First-principles data

compound; symmetry; system; theory; remark; isotropic hyperfine parameter a for zirconium-91 [MHz]
monoclinic ZrO2; P21/c; Sc on Zr's site, charge 0, spin 1/2, about C1 symmetry, nucleus: Zr with 7 O at 2.05 to 2.26 Å, 2.26 Å from the atom with the most spin; r2SCAN on HSE06 geometries; "a lower, rearranged state exists; the isotropic part is numerically unsure by about 3 MHz; the isotropic part lacks core polarization; in a test radical the isotropic part was over 25% off the all-electron value"; 8.14
HfZrO4; Pc; Ga on Hf's site next to Ga on Hf's site, polar orthorhombic phase, Hf and Zr in alternate (001) planes, charge -1, spin 1/2, about C1 symmetry, nucleus: Zr with 7 O at 2.03 to 2.29 Å, 2.19 Å from the atom with the most spin; DD-PBE0 on HSE06 geometries; "this charge is never the stable one; the isotropic part is numerically unsure by about 3 MHz; the isotropic part lacks core polarization"; 6.01